| formula | symmetry | system | theory | remark | substitution energy [eV] |
|---|---|---|---|---|---|
| Sr2PtPd3 | R-3m, no. 166 | nickel atom occupying a platinum lattice site (NiPt), 1 out of 4 | LDA | doubtful: it includes the strain energy of another functional's geometry | 1.3 |
| Zr3Ru4Ga | R-3m, no. 166 | indium atom occupying a gallium lattice site (InGa), 1 out of 4 | PBEsol | - | 0.6 |
| Mg4Zn3 | P6/mmm | Cd substituting for Mg (14-fold site), 1 in 24 | r2SCAN+D3(BJ)-ATM | - | 0.1 |
| Y3ScAl4 | P4/mmm, no. 123 | zinc atom occupying an aluminum lattice site (ZnAl) (8-fold site), 1 out of 16 | PBEsol | - | 0.0 |
| SrCaBi6 | P4/mmm, no. 123 | germanium atom occupying a bismuth lattice site (GeBi) (next to 8 Bi and 4 Sr), 1 out of 24 | r2SCAN | doubtful | 0.5 |
| NbMoS2Se2 | - | P substituting for S (next to 1 Mo and 2 Nb) in a sheet, 1 in 12 | HSE06 | doubtful: it includes the strain energy of another functional's geometry | 1.8 |
| La8SnBi4Te3 | R-3m, no. 166 | antimony atom occupying a bismuth lattice site (SbBi) (site 1 of 2), 1 out of 8 | r2SCAN+SOC | doubtful: it includes the strain energy of another functional's geometry | -0.5 |
| ZrWN2 | P-6m2, no. 187 | bismuth atom occupying a zirconium lattice site (BiZr), 1 out of 8 | PBEsol | - | 7.9 |